Computed values

AlRu4Ge3(001) slab (P4/mmm) by DFT (r2SCAN) (remark: on (001), next to Ge and Ru) -> r2SCAN activation energy for N2 dissociation from the gas phase 2.84 eV, r2SCAN dissociative adsorption energy of N2 (adjacent fragments) 2.38 eV, ETS(N2 dissociation, r²SCAN) 2.839 eV